Simulation summary

According to ωB97M-V//ωB97X-D3(BJ), the gas-phase dissociative ionization e⁻ + Cr(CO)4(SMe2) → Cr(CO)4⁺ + Me2S + 2 e⁻ (remark: not checked against measurements; far from the other functionals; a ground state's spin is unsure) has a thermochemical onset at 0 K of 7.66 eV.
At the r2SCAN-D4//ωB97X-D3(BJ) level, the gas-phase ion-pair formation e⁻ + Hf(OMe)3(OSiMe3) → Hf(OMe)3⁺ + OSiMe3⁻ + e⁻ (remark: not checked against measurements) shows a thermochemical onset at 0 K of 8.96 eV.
According to CCSD(T)//ωB97X-D3(BJ), the gas-phase dissociative electron attachment e⁻ + SbH2(NEt2) → SbH2⁻ + NEt2 (remark: not checked against measurements) has a thermochemical onset at 0 K of 0.70 eV.
At the ωB97M-V//ωB97X-D3(BJ) level, the gas-phase dissociative electron attachment e⁻ + Y(NMe2)3 → Y(NMe2)2 + NMe2⁻ (remark: not checked against measurements) shows a thermochemical onset at 0 K of 3.10 eV.
According to r2SCAN-D4//ωB97X-D3(BJ), the gas-phase ion-pair formation e⁻ + Cr(CO)5(NCMe) → Cr(CO)4(NCMe)⁻ (rearranged) + CO⁺ + e⁻ (NCMe: acetonitrile) (remark: not checked against measurements) has a thermochemical onset at 0 K of 13.97 eV.
At the PBE0-D3(BJ)//ωB97X-D3(BJ) level, the gas-phase dissociative electron attachment e⁻ + NbF5(PMe3) → NbF4(PMe3)⁻ + F (remark: not checked against measurements) shows a thermochemical onset at 0 K of 4.32 eV.
According to CCSD(T)//ωB97X-D3(BJ), ion-pair production in the gas phase (e + AsH2(NiPr2) → AsH(NiPr2)⁺ + H⁻ + e) (remark: not checked against measurements) has a thermochemical onset at 0 K of 8.42 eV.
At the PBE0-D3(BJ)//ωB97X-D3(BJ) level, the gas-phase dissociative electron attachment e⁻ + CoEt(CO)4 → Co(CO)4⁻ + C2H5 (remark: not checked against measurements; the double hybrid and the other functionals disagree) shows a thermochemical onset at 0 K of -1.13 eV.
At the ωB97M-V//ωB97X-D3(BJ) level, the gas-phase ion-pair formation e⁻ + Te(tBu)Cl → Te(tBu)⁺ + Cl⁻ + e⁻ (remark: not checked against measurements) shows a thermochemical onset at 0 K of 7.12 eV.
At the CCSD(T)//ωB97X-D3(BJ) level, the gas-phase dissociative electron attachment e⁻ + InCl3(OMe2) → InCl3⁻ + Me2O (remark: not checked against measurements) shows a thermochemical onset at 0 K of -1.32 eV.
At the ωB97M-V//ωB97X-D3(BJ) level, the gas-phase dissociative ionization e⁻ + MnCp(CO)(N2) → Mn(CO)(N2)⁺ + Cp + 2 e⁻ (remark: not checked against measurements; a ground state's spin is unsure) shows a thermochemical onset at 0 K of 9.53 eV.
At the PBE0-D3(BJ)//ωB97X-D3(BJ) level, the gas-phase dissociative ionization e⁻ + RhCp(vtms)(CO) → RhCp(vtms) + CO⁺ + 2 e⁻ (vtms: vinyltrimethylsilane) (remark: not checked against measurements) shows a thermochemical onset at 0 K of 15.83 eV.
According to CCSD(T)//ωB97X-D3(BJ), the gas-phase dissociative ionization e⁻ + AlMe2(dmp) → AlMe(dmp) + CH3⁺ + 2 e⁻ (dmp: 3-dimethylaminopropyl) (remark: not checked against measurements) has a thermochemical onset at 0 K of 13.46 eV.
According to r2SCAN-D4//ωB97X-D3(BJ), the gas-phase dissociative ionization e⁻ + MnCp(C2H4)(CO)2 → MnCp(CO)2⁺ + C2H4 + 2 e⁻ (remark: not checked against measurements; the double hybrid and the other functionals disagree; a ground state's spin is unsure) has a thermochemical onset at 0 K of 8.60 eV.
At the r2SCAN-D4//ωB97X-D3(BJ) level, Co(CF3)(CO)2⁻ formation through loss of neutral CO in DEA to gaseous Co(CF3)(CO)3 (remark: not checked against measurements; the double hybrid and the other functionals disagree; a ground state's spin is unsure) shows a thermochemical onset at 0 K of -0.71 eV.
At the CCSD(T)//ωB97X-D3(BJ) level, the gas-phase EI fragmentation ZrCl3(O2CH) + e⁻ → [O2CH]⁺ (rearrangement ion) + ZrCl3 + 2e⁻ (remark: not checked against measurements) shows a thermochemical onset at 0 K of 12.87 eV.
At the CCSD(T)//ωB97X-D3(BJ) level, the gas-phase dissociative ionization e⁻ + InPhCl2 → InPhCl + Cl⁺ + 2 e⁻ (remark: not checked against measurements) shows a thermochemical onset at 0 K of 16.85 eV.
At the ωB97M-V//ωB97X-D3(BJ) level, the gas-phase dissociative ionization e⁻ + Co(acac)(C2H4) → Co(C2H4) + acac⁺ (rearranged) + 2 e⁻ (acac: acetylacetonato) (remark: not checked against measurements; a ground state's spin is unsure; spin-contaminated) shows a thermochemical onset at 0 K of 12.96 eV.
At the CCSD(T)//ωB97X-D3(BJ) level, the gas-phase dissociative ionization e⁻ + Ti(vinyl)4 → Ti(vinyl)3 + C2H3⁺ + 2 e⁻ (remark: not checked against measurements) shows a thermochemical onset at 0 K of 11.38 eV.
At the ωB97M-V//ωB97X-D3(BJ) level, the gas-phase dissociative electron attachment e⁻ + As(OH)(OiPr)2 → As(OiPr)2 + OH⁻ (remark: not checked against measurements) shows a thermochemical onset at 0 K of 2.18 eV.
At the r2SCAN-D4//ωB97X-D3(BJ) level, the gas-phase dissociative ionization e⁻ + Nb(tBu)Cl4 → Nb(tBu)Cl3⁺ + Cl + 2 e⁻ (remark: not checked against measurements) shows a thermochemical onset at 0 K of 9.98 eV.
According to r2SCAN-D4//ωB97X-D3(BJ), the gas-phase dissociative electron attachment e⁻ + Cu(nacnac)(NH3) → Cu(NH3)⁻ (as loosely held pieces) + nacnac (nacnac: N,N'-dimethyl-2,4-pentanediiminato) (remark: not checked against measurements) has a thermochemical onset at 0 K of 2.98 eV.
At the CCSD(T)//ωB97X-D3(BJ) level, the gas-phase ion-pair formation e⁻ + NMe2Pr → nPr⁻ + NMe2⁺ (rearranged) + e⁻ (parent molecule: N,N-dimethylpropylamine) (remark: not checked against measurements) shows a thermochemical onset at 0 K of 9.09 eV.
According to CCSD(T)//ωB97X-D3(BJ), the gas-phase ion-pair formation e⁻ + SnMe3Et → SnMe3⁻ + C2H5⁺ + e⁻ (remark: not checked against measurements) has a thermochemical onset at 0 K of 9.31 eV.
According to B2GP-PLYP-D3(BJ)//ωB97X-D3(BJ), the gas-phase dissociative electron attachment e⁻ + TeCl(NEt2) → TeCl⁻ + NEt2 (remark: not checked against measurements) has a thermochemical onset at 0 K of -0.25 eV.
According to CCSD(T)//ωB97X-D3(BJ), the gas-phase dissociative electron attachment e⁻ + GaCpCl2 → GaCl2⁻ + Cp (remark: not checked against measurements) has a thermochemical onset at 0 K of -0.37 eV.
At the B2GP-PLYP-D3(BJ)//ωB97X-D3(BJ) level, the gas-phase dissociative electron attachment e⁻ + LaCl3(NMe3) → LaCl2(NMe3)⁻ + Cl (remark: not checked against measurements; a ground state's spin is unsure) shows a thermochemical onset at 0 K of 5.15 eV.
At the CCSD(T)//ωB97X-D3(BJ) level, the gas-phase dissociative ionization e⁻ + InMe(NHtBu) → In(NHtBu) + CH3⁺ + 2 e⁻ (remark: not checked against measurements) shows a thermochemical onset at 0 K of 10.55 eV.
According to CCSD(T)//ωB97X-D3(BJ), the gas-phase dissociative electron attachment e⁻ + BMe2(CH2SiMe3) → BMe(CH2SiMe3) + CH3⁻ (remark: not checked against measurements) has a thermochemical onset at 0 K of 4.34 eV.
According to ωB97M-V//ωB97X-D3(BJ), the gas-phase ion-pair formation e⁻ + VHEt3 → VHEt2⁺ (rearranged) + C2H5⁻ + e⁻ (remark: not checked against measurements; unsure, as CCSD(T) disagrees; a ground state's spin is unsure) has a thermochemical onset at 0 K of 8.55 eV.
At the r2SCAN-D4//ωB97X-D3(BJ) level, the gas-phase dissociative ionization e⁻ + MoCl5(OSiMe3) → MoCl5⁺ + OSiMe3 + 2 e⁻ (remark: not checked against measurements) shows a thermochemical onset at 0 K of 11.64 eV.
At the PBE0-D3(BJ)//ωB97X-D3(BJ) level, the gas-phase dissociative electron attachment e⁻ + YH(NMe2)2 → YH(NMe2) + NMe2⁻ (remark: not checked against measurements) shows a thermochemical onset at 0 K of 3.16 eV.